Calculated properties

| formula | space group | case | functional | remark | result |
|---|---|---|---|---|---|
| W2IrNi | No. 25 | - | DFT-HSE06 | - | density of electronic states g(E) within roughly 0.2 eV on either side of the Fermi level 0.471 states/eV per atom; Fermi velocity averaged over the Fermi surface 5.578 10⁵ m/s; Voigt–Reuss–Hill shear modulus 148.8 GPa; Hill Young's modulus EH 388.2 GPa; νH 0.304; longitudinal sound velocity vl (polycrystalline) 5.365 km s⁻¹ |
| BaSr2ZrAl2O9 | No. 164 | under biaxial strain of -1% in the (0001) plane | MS1 | - | density of electronic states g(E) within roughly 0.4 eV on either side of the Fermi level 0.598 states/eV per atom |
| Rb4HClBr2 | No. 10 | - | optB88-vdW | - | elastic Debye temperature θD 160.4 K |
| LiAg3I4 | No. 121 | - | optB88-vdW | - | E_form -0.77 eV atom⁻¹ |
| Ta2Co | No. 140 | under biaxial strain of -3% in the (001) plane | DFT-PBEsol | - | density of electronic states g(E) within roughly 0.2 eV on either side of the Fermi level 0.797 states/eV per atom; energy difference ΔE with respect to the unstrained lattice 40.17 meV/atom; average in-plane stress (tensile positive) -14.74 GPa |
| Pt6Zn2N | No. 225 | - | HISS | - | atomic volume 14.2 Å3/atom |
| Sc4La3BiO12 | No. 1 | under biaxial strain of +2% in the (001) plane | DFT-PBEsol | without LO-TO splitting | top zone-centre optical mode 662 cm^-1 |
| high-pressure clinoenstatite (MgSiO3) | C2/c | at 4 GPa | rigid-ion Morse (force field) | - | lowest zone-center optical phonon frequency (negative if imaginary) 162.9 cm^-1 |
| Sr2Bi2O2Te3 | No. 12 | - | r2SCAN+D4 | doubtful | harmonic average of the effective mass of holes over crystal directions 0.277 mₑ |
| HgPbCl6 | No. 148 | lattice parameters set to HgSnCl6 values | optB88-vdW | - | calculated minimum direct energy gap 0.544 eV |
| MgScPdSn | No. 216 | - | PET-OMAD-S (machine-learned potential) | - | E_form -0.63 eV atom⁻¹ |
| Cs3H2F | No. 71 | - | DFT-r2SCAN | - | static dielectric constant 9.0 |
| MoAgNi2 | No. 119 | lattice parameters set to MoRuNi2 values | DFT-PBEsol | - | total magnetic moment per atom 0.00 μB per atom |
| Ba2AgP | No. 160 | - | AK13 | doubtful | harmonic average of the effective mass of holes over crystal directions 2.329 mₑ |
| Al2In2N2PAs | No. 25 | - | DFT (LDA) | - | lowest zone-center optical phonon frequency (negative if imaginary) 87.13 cm^-1 |
| SnSi6C | P-42m | - | DFT-r2SCAN | - | calculated Eg 0.00 eV |
| Ba2BiNbO6 | C2/m | - | DFT-PBEsol | - | atomic volume 15.5 Å3/atom |
| CoIrPt8 | No. 83 | - | r2SCAN+SOC | - | total magnetic moment per atom 0.37 μB per atom |
| CdPb3Sn2Te6 | Pm | at 3 GPa | DFT-PBEsol | without LO-TO splitting | top zone-centre optical mode 139 cm^-1 |
| ZnAl3 | No. 12 | - | DFT-PBEsol | - | B0 83 GPa |
| Y2LuAuZn2 | No. 164 | - | DFT-PBEsol | without LO-TO splitting | top zone-centre optical mode 173 cm^-1 |
| Ga2S2Se | No. 109 | - | DFT-r2SCAN | - | lattice parameter along the a axis 6.903 Å; c 10.48 Å; density 3.759 g cm⁻³; average distance from each atom to its closest neighbor 2.302 Å |
| Nb3CuN | No. 221 | - | DFT-PBEsol | - | B0 223 GPa |
| TiZrNi | No. 107 | - | DFT-r2SCAN | - | calculated Eg 0.00 eV |